Simulation summary

With BEEF-vdW against the same mixture, we obtain for ThO (space group Fm-3m) (compare: mixture) a formation energy from competing phases (BEEF-vdW) of 318 meV atom⁻¹.
Calculations on ordered Ga₀.₅Al₀.₅H₃ (space group R-3) (compare: mixture) with BEEF-vdW against the same mixture yield a formation energy from competing phases (BEEF-vdW) of 174 meV atom⁻¹.
With BEEF-vdW against the same mixture, we obtain for Hf₂SnN MAX phase (space group P6₃/mmc) (compare: mixture) a formation energy from competing phases (BEEF-vdW) of 41 meV atom⁻¹.
Calculations on ordered Hf₀.₅Ti₀.₅Ru (space group P4/mmm) (compare: mixture) with BEEF-vdW against the same mixture yield a formation energy from competing phases (BEEF-vdW) of 26 meV atom⁻¹.